Calculated properties

## TaTi2Al6 (space group C222)
LAK results
DOS within ~0.2 eV of E_F: 0.956 states/eV per atom

## W2Se3Te, sheet, +2.25% uniaxial strain in its plane, at right angles to a shortest lattice vector, other dimensions held
PBE0@PBE results
remark: doubtful
E_vac − E_CBM: 3.37 eV